compound	space group	system	functional	result
HfAuAl	P6_3/mmc	neutral vacancy on the Al sublattice, 36-atom cell	GGA-PBEsol	N(E) within ~0.4 eV of E_F 0.564 states/eV per atom
Mn5FeGe3	P6_3/mcm	neutral vacancy on the Ge sublattice, 36-atom cell	HSE	N(E) within ~0.4 eV of E_F 0.404 states/eV per atom; spin polarisation of the electronic states near the Fermi level -35.69 %; total spin magnetic moment of the cell 86.63 μB; max. atomic spin moment m_s 4.002 μB
RuRhNi2Al4	P4/mmm	Ag on the Ru site, 1 in 4	WC	N(E) within ~0.4 eV of E_F 0.453 states/eV per atom
PtAuGa2	P-3m1	Si substituting for Ga, 5.56% Si	MS-PBEl	N(E) within ~0.4 eV of E_F 0.350 states/eV per atom
PdPt23Te12	Cm	-	HSE	N(E) within ~0.4 eV of E_F 0.371 states/eV per atom
MgScCu4	F-43m	neutral vacancy on the Mg sublattice, 48-atom cell	BEEF-vdW	N(E) within ~0.4 eV of E_F 0.528 states/eV per atom
MgLa2Zn3Al4	P-4m2	neutral Mg-on-Al antisite (site 2 of 3), 30-atom cell	r²SCAN	N(E) within ~0.4 eV of E_F 0.327 states/eV per atom
NbCo3Al2	P4/mmm	Ge on the Al site, 1 in 8	OFR2	N(E) within ~0.4 eV of E_F 0.537 states/eV per atom
TiV8Mo3	P3m1	Mn on the vanadium site (site 1 of 4), 1 in 24	GGA-PBEsol	N(E) within ~0.4 eV of E_F 0.810 states/eV per atom
TiNiSb	F-43m	Pt substituting for Ni, 1 in 8	GGA-PBEsol	N(E) within ~0.4 eV of E_F 1.258 states/eV per atom
Sc5ZrRu6	C2/m	Ta on the Sc site (site 3 of 3), 1 in 10	GGA-PBEsol	N(E) within ~0.4 eV of E_F 0.699 states/eV per atom
WMo3P6As2	Cm	Se on the P site (site 2 of 6), 1 in 18	HSE	N(E) within ~0.4 eV of E_F 0.096 states/eV per atom